Computed values

Formula	System	Method	Remark	Core-level Cl 2p3/2 binding energy (from the vacuum level of the adsorbate-free surface, calibrated to one measured line) [eV]
silanol-terminated SiO2 (α-cristobalite, (101) face) with 4.9 single ≡Si–OH sites per nm²	Cl atom (in Cl4HOSi2; bonded to Si; one of 4 alike) of the adsorbed product of the step O-Si(SiCl3)Cl2* + H2O → O-Si(SiCl3)Cl(OH)* + HCl (earlier: Si2Cl6 binds at O-H and loses Cl as HCl; SiCl3 = trichlorosilyl), 0.61 nm⁻² coverage	r2SCAN ΔSCF on r2SCAN+rVV10 geometries	its lab check passed, but had no case like this; the product may have lower forms	206.08